Calculations on orthorhombic CuInS₂ in Pna2₁, orthorhombic with DFT-r2SCAN yield an energy separation ΔE to the next valence band of 0.00 eV. Calculations on tetragonal Cs₂PtI₄Br₂ in I4/mmm, tetragonal with r²SCAN+rVV10 yield an energy separation ΔE to the next valence band of 0.41 eV. With r²SCAN+rVV10, we obtain for tetragonal SmBiO₂Br₂ in P4mm, tetragonal an energy separation ΔE to the next valence band of 0.41 eV. With DFT-r2SCAN, we obtain for orthorhombic PaTeClO₆ in Imma, orthorhombic an energy separation ΔE to the next valence band of 0.09 eV.